Relaxed structures from a DFT study of CH3O adsorbed on Mo(110) precovered with 4.5 N(CH3)2 per nm²

They can include metastable forms and reference structures, such as a clean host or a free molecule. Learned potentials proposed many of the starting structures, and made any amorphous part.

A slab (C11H33Mo64N5O), relaxed in rev-vdW-DF2 with the first 32 atoms held:
114
Lattice="10.9074 0 0 -3.6358 10.2836 0 0 0 22.5" pbc="T T F"
Mo 0 0 6
Mo 2.727 0 6
Mo 5.454 0 6
Mo 8.181 0 6
Mo -0.909 2.571 6
Mo 1.818 2.571 6
Mo 4.545 2.571 6
Mo 7.272 2.571 6
Mo -1.818 5.142 6
Mo 0.909 5.142 6
Mo 3.636 5.142 6
Mo 6.363 5.142 6
Mo -2.727 7.713 6
Mo 0 7.713 6
Mo 2.727 7.713 6
Mo 5.454 7.713 6
Mo 0.909 1.285 8.226
Mo 3.636 1.285 8.226
Mo 6.363 1.285 8.226
Mo 9.089 1.285 8.226
Mo 0 3.856 8.226
Mo 2.727 3.856 8.226
Mo 5.454 3.856 8.226
Mo 8.181 3.856 8.226
Mo -0.909 6.427 8.226
Mo 1.818 6.427 8.226
Mo 4.545 6.427 8.226
Mo 7.272 6.427 8.226
Mo -1.818 8.998 8.226
Mo 0.909 8.998 8.226
Mo 3.636 8.998 8.226
Mo 6.363 8.998 8.226
Mo 0.917 5.142 10.431
Mo -0.016 7.732 10.443
Mo -3.613 10.269 10.448
Mo -0.89 10.268 10.433
Mo 1.819 2.583 10.451
Mo 4.542 2.574 10.463
Mo 7.248 2.6 10.483
Mo 9.974 2.6 10.472
Mo -1.799 5.131 10.452
Mo 3.661 5.123 10.47
Mo 6.398 5.109 10.479
Mo 2.713 7.73 10.476
Mo 5.418 7.746 10.489
Mo 8.146 7.74 10.471
Mo 4.585 10.245 10.485
Mo 1.843 10.258 10.472
Mo 6.445 1.235 12.536
Mo 0.891 1.284 12.509
Mo 9.095 1.263 12.534
Mo -0.934 6.436 12.511
Mo 1.84 6.397 12.535
Mo 7.256 6.423 12.538
Mo 3.708 1.306 12.583
Mo 2.66 3.907 12.596
Mo 4.57 6.399 12.553
Mo 0.022 3.812 12.671
Mo -1.8 8.967 12.669
Mo 0.854 9.063 12.662
Mo 5.473 3.871 12.817
Mo 8.199 3.876 12.906
Mo 3.575 9.004 12.941
Mo 6.383 8.993 12.932
O 3.799 2.956 14.113
N -1.091 4.066 14.512
N 1.882 8.817 14.539
N -2.863 9.264 14.527
H 0.774 1.156 14.604
N 6.75 3.72 14.572
H -0.98 6.237 14.621
N 4.969 8.825 14.61
H 6.8 1.588 14.73
H 2.104 6.665 14.709
H 4.735 6.694 14.817
H 5.045 0.544 15.018
H 6.812 5.772 15.039
H 8.68 0.598 15.066
H 9.81 2.041 15.107
H 8.079 7.245 15.148
C 1.028 0.251 15.207
C -0.865 5.314 15.236
C 1.713 7.555 15.263
C 6.691 2.492 15.363
C 4.944 7.604 15.419
H 2.088 0.332 15.51
C -0.903 3.03 15.531
H 2.227 3.035 15.464
C 3.328 3.09 15.461
C 6.665 4.811 15.545
H 0.651 7.396 15.508
C -2.611 8.24 15.549
C 1.454 9.845 15.501
C 4.984 9.919 15.585
H 0.155 5.329 15.662
H 5.747 2.422 15.927
H 0.134 3.042 15.924
H 3.637 4.066 15.868
H 5.901 7.442 15.938
H -1.551 8.257 15.877
H 0.441 9.611 15.885
H 5.678 4.835 16.049
H 0.403 0.365 16.117
H 3.733 2.278 16.088
H 7.514 2.441 16.097
H -1.585 5.447 16.069
H 2.271 7.553 16.221
H 4.16 7.668 16.194
H 4.07 9.917 16.206
H 7.432 4.694 16.336
H 5.846 9.823 16.271
H 9.335 3.199 16.399
H 2.129 9.894 16.381
H 7.677 8.419 16.452

A slab (C11H33Mo64N5O), relaxed in rev-vdW-DF2 with the first 32 atoms held:
114
Lattice="10.9074 0 0 -3.6358 10.2836 0 0 0 22.5" pbc="T T F"
Mo 0 0 6
Mo 2.727 0 6
Mo 5.454 0 6
Mo 8.181 0 6
Mo -0.909 2.571 6
Mo 1.818 2.571 6
Mo 4.545 2.571 6
Mo 7.272 2.571 6
Mo -1.818 5.142 6
Mo 0.909 5.142 6
Mo 3.636 5.142 6
Mo 6.363 5.142 6
Mo -2.727 7.713 6
Mo 0 7.713 6
Mo 2.727 7.713 6
Mo 5.454 7.713 6
Mo 0.909 1.285 8.226
Mo 3.636 1.285 8.226
Mo 6.363 1.285 8.226
Mo 9.089 1.285 8.226
Mo 0 3.856 8.226
Mo 2.727 3.856 8.226
Mo 5.454 3.856 8.226
Mo 8.181 3.856 8.226
Mo -0.909 6.427 8.226
Mo 1.818 6.427 8.226
Mo 4.545 6.427 8.226
Mo 7.272 6.427 8.226
Mo -1.818 8.998 8.226
Mo 0.909 8.998 8.226
Mo 3.636 8.998 8.226
Mo 6.363 8.998 8.226
Mo 5.442 0.019 10.44
Mo 1.832 2.559 10.441
Mo 4.562 2.566 10.438
Mo 3.616 5.156 10.433
Mo 0.021 7.698 10.442
Mo 2.751 7.701 10.432
Mo 2.704 0.028 10.471
Mo 8.191 0.018 10.49
Mo 10.885 0.021 10.498
Mo -0.875 2.544 10.48
Mo 7.294 2.561 10.465
Mo 0.877 5.173 10.47
Mo 6.349 5.169 10.466
Mo 9.055 5.177 10.507
Mo -2.695 7.675 10.489
Mo 5.489 7.682 10.469
Mo -0.018 3.817 12.549
Mo 8.201 3.841 12.542
Mo 2.707 3.862 12.505
Mo 5.46 3.853 12.52
Mo -1.752 8.924 12.528
Mo 0.914 9.004 12.508
Mo 3.649 8.966 12.502
Mo 6.462 8.985 12.62
Mo 3.64 1.249 12.666
Mo 6.322 1.341 12.659
Mo 1.838 6.369 12.663
Mo 4.514 6.478 12.673
Mo 0.957 1.335 12.822
Mo 8.978 1.265 12.809
Mo 7.213 6.437 12.945
Mo -0.882 6.474 12.945
O 10.395 0.396 14.154
N 7.43 1.109 14.503
N 2.499 1.435 14.505
N 5.559 6.255 14.547
N 0.762 6.571 14.529
N 8.624 6.4 14.623
H 3.661 9.234 14.63
H 2.546 3.585 14.654
H 5.42 4.09 14.682
H 0.954 8.72 14.68
H -2.63 8.465 14.926
H 7.344 3.154 14.991
H 9.019 4.339 14.966
H -0.988 9.669 15.003
H 0.594 4.528 15.098
H 5.646 8.293 15.137
C 3.505 10.16 15.23
C 2.635 2.668 15.274
C 5.25 5.02 15.272
C 1.078 7.79 15.275
C 2.786 0.366 15.469
C 7.281 2.183 15.489
C 8.704 5.24 15.519
C 0.963 5.485 15.498
C 5.309 7.323 15.526
C -2.384 7.562 15.51
C 10.435 0.573 15.575
H 4.192 5.014 15.591
H 2.125 7.764 15.631
H 2.457 10.157 15.58
H 2.037 5.376 15.746
H 3.838 0.431 15.816
H -0.116 1.59 15.806
H 3.618 2.707 15.784
H 4.229 7.394 15.763
H 9.436 0.44 15.999
H 6.294 2.122 15.994
H 1.842 2.76 16.047
H 7.734 5.055 16.008
H -3.431 10.115 16.02
H -1.444 7.722 16.063
H 4.149 10.024 16.125
H 5.871 4.905 16.184
H 0.429 7.916 16.166
H 8.063 2.13 16.275
H -1.469 5.412 16.323
H 7.727 7.423 16.261
H 2.144 0.446 16.368
H 0.438 5.702 16.448
H 5.829 7.115 16.482

A slab (C11H33Mo64N5O), relaxed in rev-vdW-DF2 with the first 32 atoms held:
114
Lattice="10.9074 0 0 -3.6358 10.2836 0 0 0 22.5" pbc="T T F"
Mo 0 0 6
Mo 2.727 0 6
Mo 5.454 0 6
Mo 8.181 0 6
Mo -0.909 2.571 6
Mo 1.818 2.571 6
Mo 4.545 2.571 6
Mo 7.272 2.571 6
Mo -1.818 5.142 6
Mo 0.909 5.142 6
Mo 3.636 5.142 6
Mo 6.363 5.142 6
Mo -2.727 7.713 6
Mo 0 7.713 6
Mo 2.727 7.713 6
Mo 5.454 7.713 6
Mo 0.909 1.285 8.226
Mo 3.636 1.285 8.226
Mo 6.363 1.285 8.226
Mo 9.089 1.285 8.226
Mo 0 3.856 8.226
Mo 2.727 3.856 8.226
Mo 5.454 3.856 8.226
Mo 8.181 3.856 8.226
Mo -0.909 6.427 8.226
Mo 1.818 6.427 8.226
Mo 4.545 6.427 8.226
Mo 7.272 6.427 8.226
Mo -1.818 8.998 8.226
Mo 0.909 8.998 8.226
Mo 3.636 8.998 8.226
Mo 6.363 8.998 8.226
Mo 10.889 0.013 10.438
Mo -0.891 2.562 10.442
Mo 7.29 2.558 10.447
Mo 9.069 5.158 10.427
Mo -2.709 7.7 10.439
Mo 5.475 7.696 10.449
Mo 2.713 0.025 10.465
Mo 5.417 0.034 10.498
Mo 8.148 0.028 10.475
Mo 1.852 2.544 10.466
Mo 4.585 2.535 10.494
Mo 0.892 5.157 10.463
Mo 3.602 5.172 10.489
Mo 6.332 5.172 10.476
Mo 0.025 7.688 10.473
Mo 2.761 7.672 10.496
Mo 0.003 3.835 12.495
Mo 5.45 3.841 12.539
Mo 2.745 3.855 12.541
Mo 8.173 3.868 12.518
Mo -1.813 8.99 12.51
Mo 0.942 9.012 12.524
Mo 3.639 8.985 12.534
Mo 6.337 9.003 12.516
Mo 9.11 1.246 12.671
Mo 0.871 1.314 12.658
Mo 7.309 6.386 12.671
Mo -0.929 6.49 12.661
Mo 3.582 1.289 12.931
Mo 6.387 1.304 12.931
Mo 1.831 6.405 12.877
Mo 4.581 6.439 12.92
O 0.215 6.55 14.385
N 1.901 1.106 14.53
N 8.046 1.552 14.527
N 6.205 6.635 14.515
N 4.975 1.079 14.602
H 8.094 3.733 14.611
N 3.162 6.261 14.592
H 6.319 8.803 14.636
H -1.477 9.244 14.699
H 3.246 4.14 14.769
H 1.12 9.219 14.77
H 1.395 3.112 14.989
H 3.264 8.319 15.018
H 5.065 3.123 15.113
H 6.185 4.605 15.096
H 4.454 9.814 15.142
C 8.294 2.819 15.219
C 6.435 7.879 15.248
C -1.883 10.126 15.256
C 3.109 5.041 15.398
C 1.327 10.122 15.383
C 8.297 0.525 15.547
C 1.453 2.134 15.483
H -0.098 4.819 15.524
C 6.411 5.587 15.521
C 3.083 7.372 15.543
H -2.942 9.949 15.498
C 4.987 2.148 15.606
H 9.344 2.882 15.563
C -0.171 5.922 15.597
H 7.459 7.89 15.667
H -1.22 6.18 15.823
H 9.356 0.547 15.879
H 0.442 1.887 15.866
H 2.153 4.955 15.94
H 7.462 5.579 15.875
H 2.291 9.955 15.886
H 2.089 7.435 16.023
H 7.636 2.941 16.103
H 5.721 8.005 16.086
H 4.066 2.137 16.216
H 3.918 5.016 16.15
H -1.328 10.135 16.215
H 0.553 10.161 16.168
H 5.84 2.026 16.299
H 3.836 7.256 16.346
H 7.673 0.697 16.449
H 2.124 2.204 16.364
H 5.773 5.76 16.411
H 0.461 6.27 16.433

A slab (C10H30Mo64N5), relaxed in rev-vdW-DF2 with the first 32 atoms held:
109
Lattice="10.9074 0 0 -3.6358 10.2836 0 0 0 22.5" pbc="T T F"
Mo 0 0 6
Mo 2.727 0 6
Mo 5.454 0 6
Mo 8.181 0 6
Mo -0.909 2.571 6
Mo 1.818 2.571 6
Mo 4.545 2.571 6
Mo 7.272 2.571 6
Mo -1.818 5.142 6
Mo 0.909 5.142 6
Mo 3.636 5.142 6
Mo 6.363 5.142 6
Mo -2.727 7.713 6
Mo 0 7.713 6
Mo 2.727 7.713 6
Mo 5.454 7.713 6
Mo 0.909 1.285 8.226
Mo 3.636 1.285 8.226
Mo 6.363 1.285 8.226
Mo 9.089 1.285 8.226
Mo 0 3.856 8.226
Mo 2.727 3.856 8.226
Mo 5.454 3.856 8.226
Mo 8.181 3.856 8.226
Mo -0.909 6.427 8.226
Mo 1.818 6.427 8.226
Mo 4.545 6.427 8.226
Mo 7.272 6.427 8.226
Mo -1.818 8.998 8.226
Mo 0.909 8.998 8.226
Mo 3.636 8.998 8.226
Mo 6.363 8.998 8.226
Mo 1.812 2.589 10.447
Mo 4.536 2.576 10.448
Mo -0.019 7.723 10.441
Mo -3.615 10.273 10.446
Mo -0.894 10.275 10.437
Mo 7.248 2.586 10.467
Mo 9.972 2.598 10.481
Mo -1.798 5.125 10.456
Mo 0.925 5.133 10.453
Mo 3.649 5.13 10.455
Mo 6.391 5.111 10.482
Mo 2.711 7.73 10.478
Mo 5.419 7.749 10.483
Mo 8.146 7.742 10.47
Mo 4.581 10.246 10.491
Mo 1.844 10.255 10.472
Mo 0.901 1.304 12.529
Mo 3.641 1.308 12.535
Mo 6.389 1.275 12.532
Mo 9.09 1.265 12.54
Mo -0.938 6.433 12.52
Mo 1.836 6.391 12.536
Mo 7.264 6.445 12.531
Mo 2.747 3.852 12.61
Mo 4.562 6.414 12.552
Mo 0.016 3.815 12.682
Mo 5.449 3.905 12.702
Mo -1.802 8.968 12.671
Mo 0.858 9.018 12.655
Mo 8.2 3.86 12.896
Mo 3.559 9.011 12.93
Mo 6.372 9.011 12.935
N 6.657 3.712 14.507
N -1.131 4.055 14.506
N 1.86 8.816 14.538
N -2.872 9.271 14.525
H 0.786 1.17 14.619
H -1.024 6.22 14.641
N 4.948 8.84 14.604
H 6.665 1.573 14.695
H 2.166 6.677 14.717
H 4.709 6.707 14.802
H 4.875 0.517 14.989
H 6.754 5.762 14.984
H 8.568 0.614 15.071
H 9.776 2.017 15.054
H 8.043 7.249 15.146
C 1.015 0.255 15.217
C 6.495 2.493 15.295
C -0.932 5.293 15.255
C 1.728 7.549 15.263
C 4.935 7.612 15.404
H 2.068 0.334 15.541
C -0.972 2.997 15.512
C 6.553 4.803 15.478
H 0.67 7.347 15.49
C -2.634 8.242 15.547
C 1.382 9.835 15.49
C 4.928 9.93 15.584
H 5.482 2.445 15.736
H 0.073 5.302 15.716
H 0.048 3.017 15.946
H 5.538 4.848 15.923
H 5.899 7.441 15.905
H -1.575 8.244 15.876
H 0.404 9.53 15.91
H 0.371 0.367 16.113
H 7.235 2.436 16.118
H -1.684 5.415 16.06
H 2.269 7.571 16.23
H 4.164 7.67 16.191
H 4.023 9.879 16.216
H 9.216 3.133 16.344
H 7.277 4.663 16.306
H 5.802 9.872 16.258
H 2.076 9.965 16.345
H 7.656 8.429 16.448
